DFT results

Crystal & System & Theory & Remark & Result \\
\hline
otherwise clean GaAs(111)A-2×2 & reaction AsH2C(CH3)3(g) + Cl* → AsHC(CH3)3* + HCl(g) (exchange with a surface group; the molecule's H atom bonds to the surface group's Cl atom, and the rest of the molecule stays on the surface) at a surface Ga atom, a neighbouring As bears H, 1.66 nm² cell & r2SCAN+rVV10 & - & ZPE contribution to the surface reaction barrier E$_a$, referenced to the adsorbed reactant -0.05 eV; zero-point correction to E$_{TS}$, with the separated reactants as the zero of energy -0.04 eV; ΔE$_{ZPE}$ of adsorption, prior to reaction 0.02 eV; ΔZPE of reaction (separated reactants → separated products) -0.06 eV \\
hydroxylated α-cristobalite SiO$_2$(101) (single silanols, 4.9 OH/nm²) & reaction O-SiH2Me* + NH3 → O-SiHMe(NH2)* + H2 (co-reactant's ligand exchange; following O-H* + SiH3Me → O-SiH2Me* + H2; the grafted Si is bonded to one O of the surface), 1.63 nm² surface cell & r2SCAN+rVV10 & - & zero-point vibrational energy (ZPVE) correction to the barrier from the adsorbed state -0.06 eV; ΔZPE‡ relative to the separated reactants 0.03 eV; ΔE$_{ZPE}$ for reactant adsorption before reaction 0.09 eV; ΔZPE (separated reactants → separated products) -0.14 eV \\
a-HfO$_2$ (6.7 OH/nm²) & reaction O-H* + Si2Cl6 → O-Si(SiCl3)Cl2* + HCl (first ligand exchange; SiCl3 = trichlorosilyl), 1.19 nm² surface cell & r2SCAN+rVV10 & one patch of a glass that a learned potential made; other bonds change too; the saddle covers only part of the step & zero-point vibrational energy (ZPVE) correction to the barrier from the adsorbed state -0.02 eV; ΔZPE‡ relative to the separated reactants 0.02 eV \\
Ge(100)-(2×1):F with one F per dimer atom & etch step (*Ge)2(*GeF)GeF + HCl(g) → (*Ge)2GeClF + *GeHF (HCl breaking the Ge-Ge dimer bond), 1.28 nm² supercell & r2SCAN+rVV10 & - & zero-point contribution to the activation barrier measured from the adsorbed reactant -0.05 eV; ZPE correction to E$_{TS}$ (referenced to the separated reactants) 0.00 eV; ΔZPE_ads (before reaction) 0.05 eV; zero-point vibrational energy (ZPVE) contribution to the reaction energy from isolated reactants to product 0.06 eV \\